First-principles data

Q: What does Boltzmann equation in r2SCAN+U give for MgV2O5 (Cmcm) (remark: without scattering by spins)?
A: The κL,max/κL,min at 300 K from the r²SCAN+U phonon BTE is 1.50, the lattice thermal conductivity along the least conductive direction at 300 K (r2SCAN+U) is 4.82 W/m-K and the average lattice thermal conductivity at 300 K from the Boltzmann transport equation with r2SCAN+U is 6.32 W/m-K.

Q: What does Boltzmann equation in r2SCAN+U give for Mg2MnAsO6 (P1) (remark: without scattering by spins)?
A: The κL,max/κL,min at 300 K from the r²SCAN+U phonon BTE is 1.41, the minimum over directions of the lattice thermal conductivity κl at 300 K from Boltzmann transport using r2SCAN with a Hubbard U correction is 10.10 W/m-K and the average lattice thermal conductivity at 300 K (r2SCAN+U) is 12.73 W/m-K.

Task: estimate the Boltzmann equation in r2SCAN+U result for juangodoyite Na2Cu(CO3)2 (P21/c) (remark: without scattering by spins).
Answer: κL,max/κL,min at 300 K from the r²SCAN+U phonon BTE 1.51, minimum over directions of the lattice thermal conductivity κl at 300 K from Boltzmann transport using r2SCAN with a Hubbard U correction 1.20 W/m-K, average lattice thermal conductivity at 300 K from the Boltzmann transport equation with r2SCAN+U 1.54 W/m-K and average κ_lat (r2SCAN+U, 300 K, grain size 50 nm) 1.2 W/m-K

Task: estimate the Boltzmann equation in r2SCAN+U result for Cs3Mn3V4O16 (P-1) (remark: without scattering by spins).
Answer: κL,max/κL,min at 300 K from the r²SCAN+U phonon BTE 3.38, minimum over directions of the lattice thermal conductivity κl at 300 K from Boltzmann transport using r2SCAN with a Hubbard U correction 0.38 W/m-K and average lattice thermal conductivity at 300 K (r2SCAN+U) 0.865 W/m-K

Q: What does Boltzmann equation in r2SCAN+U give for Cu2FeO4 (Imma) (remark: without scattering by spins)?
A: The κL,max/κL,min at 300 K from the r²SCAN+U phonon BTE is 1.18, the minimum over directions of the lattice thermal conductivity κl at 300 K from Boltzmann transport using r2SCAN with a Hubbard U correction is 5.27 W/m-K and the average lattice thermal conductivity at 300 K (r2SCAN+U) is 5.60 W/m-K.

Task: estimate the Boltzmann equation in r2SCAN+U result for nickel orthosilicate (Ni2SiO4) (Fd-3m) (remark: without scattering by spins).
Answer: κL,max/κL,min at 300 K from the r²SCAN+U phonon BTE 1.00, minimum over directions of the lattice thermal conductivity κl at 300 K from Boltzmann transport using r2SCAN with a Hubbard U correction 28.45 W/m-K, average lattice thermal conductivity at 300 K from the Boltzmann transport equation with r2SCAN+U 28.45 W/m-K and average κ_lat (r2SCAN+U, 300 K, grain size 20 nm) 7.06 W/m-K

Q: What does Boltzmann equation in r2SCAN+U give for CrHf2O6 (P-1) (remark: without scattering by spins)?
A: The κL,max/κL,min at 300 K from the r²SCAN+U phonon BTE is 1.61, the minimum over directions of the lattice thermal conductivity κl at 300 K from Boltzmann transport using r2SCAN with a Hubbard U correction is 9.38 W/m-K and the average lattice thermal conductivity at 300 K (r2SCAN+U) is 12.2 W/m-K.

Task: estimate the Boltzmann equation in r2SCAN+U result for tetragonal strontium nickel molybdate (remark: without scattering by spins).
Answer: κL,max/κL,min at 300 K from the r²SCAN+U phonon BTE 1.21, minimum over directions of the lattice thermal conductivity κl at 300 K from Boltzmann transport using r2SCAN with a Hubbard U correction 2.52 W/m-K, average lattice thermal conductivity at 300 K from the Boltzmann transport equation with r2SCAN+U 2.69 W/m-K and average κ_lat (r2SCAN+U, 300 K, grain size 50 nm) 2.3 W/m-K